monoclinic ZrO2 [P21/c], C on O's site next to F on O's site, charge 0, spin 1/2, on the O site with 4 Zr at a mean 2.21 Å and the O site with 3 Zr at a mean 2.09 Å, about C1 symmetry, nucleus: Zr with 6 O at 2.07 to 2.33 Å and 1 C at 2.20 Å, 2.2 Å from the atom with the most spin; r²SCAN on HSE06 geometries (remark: this charge is never the stable one); site spin magnetisation (Voronoi-cell integration): 0.004 electrons
monoclinic HfO2, tantalum-sulfur pair (Ta_Hf–S_O), charge 0, spin 1/2, on the O site with 3 Hf at a mean 2.08 Å, about C1 symmetry, nucleus: Hf with 6 O at 2.04 to 2.34 Å and 1 S at 2.38 Å, 4.43 Å from the atom with the most spin; r²SCAN on HSE06 geometries; site spin magnetisation (Voronoi-cell integration): 0.011 electrons